Computed values

Li₂SnGeSe₂S₂ [Cm] by WC (remark: doubtful: it includes the strain energy of another functional's geometry) → ΔE_mix vs. Cm Li₂SnGeS₄ and Cm Li₂SnGeSe₄ -2.859 meV atom⁻¹